Formula	Method	Remark	Density [g/cm³]	Young's modulus [GPa]	Mean coordination	Formation energy [eV/atom]
AsSbTe glass (atomic ratio As:Sb:Te = 50:11:39)	r2SCAN+rVV10	a learned potential made the glass	5.450	23.1	2.69	0.0981